First-principles data

| Crystal | Symmetry | Case | Method | Electron effective mass [m₀] |
|---|---|---|---|---|
| TaF5 | P4/n | on the lattice of VF5 | optB88-vdW | 3.47 |